Computed values

Task: estimate the HSE06 result for polar orthorhombic (Pca21) ZrO2 with Pb on 6.25% of the cation sites and compensating vacancies on 3.12% of the O sites (stress-free, one quasi-random Zr30Pb2O62 cell) (remark: not checked against measurements).
Answer: theoretical band gap (counting any defect levels) 3.97 eV

Task: estimate the PBEsol result for monoclinic (P21/c) HfO2 with Y on 12.5% of the cation sites and compensating vacancies on 3.12% of the O sites, with the dopants filling adjacent cation planes in turn, normal to the polar phase's a axis (stress-free, Hf28Y4O62 cell) (remark: not checked against measurements).
Answer: theoretical band gap (counting any defect levels) 3.70 eV